First-principles data

Task: estimate the r2SCAN+rVV10 result for CsAuSe2 (space group P4/mbm).
Answer: quadrupole coupling size (Au) 267 MHz and highest NQR line (Au) 139 MHz